| formula | space group | case | theory | remark | result |
|---|---|---|---|---|---|
| Sr2IrZn | R3m | - | r2SCAN+rVV10 | - | density 5.62 g/cm^3; signed distance to the hull of all other phases (positive above) -20 meV/atom; E_coh per atom 3.60 eV per atom; density of states at the Fermi energy 0.83 per eV per atom |
| Zr2AuIn | P4/mmm | (102) slab | DFT-r2SCAN | - | hydrogen adsorption energy calculated with the r²SCAN functional -0.854 eV |
| Ti2Al3 | P4/m | - | DFT-r2SCAN | - | formation energy -0.46 eV per atom |
| dithallium sulfide | P31m | - | the RPA on parting layers (on PBEsol's orbitals, with r2SCAN+rVV10's spacing and relaxation) | - | exfoliation energy per unit area at the RPA level 19.7 meV Å⁻² |
| Ca3Ta2O8 | I41/a | C interstitial (C_{i}) | r2SCAN, against HSE06's band edges | - | donor transition level below the conduction band minimum 2.19 eV; depth of the defect's deepest level from the nearer band edge 2.72 eV |
| CdCl2 | R-3m | - | r2SCAN+rVV10 | - | net spin moment 0.00 μ_B/atom |
| olivine-type LiInGeO4 | - | - | DFT-r2SCAN | - | elongation of the equilibrium morphology 1.17; ECS flatness 1.07; percentage area of the main crystallographic form in the equilibrium habit 29 %; surface energy weighted by Wulff facet area fractions 1.123 J/m²; 5 nm particle formation energy -1.872 eV per atom; sphericity (Wulff construction) 0.93 |
| calcium pyroniobate | P21 | Ag on the Ca site (Ag_{Ca}) | the study of a defect (r2SCAN, along one configuration coordinate) | - | full width at half maximum of the defect emission at 300 K 0.64 eV; total Huang-Rhys (HR) factor of the defect centre 20.1 |
| MgP2 | Pna21 | - | DFT-r2SCAN | - | net spin moment 0.00 μ_B/atom |
| Mn2Sc2O7 | Fd-3m | (110) surface | RPBE | - | ΔE_ads(OH) at the RPBE level -0.23 eV; ΔE_ads(OOH) at the RPBE level 2.84 eV; RPBE adsorption energy difference (OH minus OOH) -3.072 eV |
| PtSnSe | P213 | - | DFT-HSE06 | - | calculated bandgap 0.79 eV |
| Sc2Rh3Ga | P-3m1 | (10-14) surface | DFT-r2SCAN | on (10−14), C next to Rh and Sc, H to Rh | kinetic barrier to dissociation of surface-bound CH4 with the r2SCAN meta-GGA 0.70 eV; r2SCAN activation energy for CH4 dissociation from the gas phase 0.503 eV; r2SCAN saddle-point energy for CH4 dissociation 0.50 eV |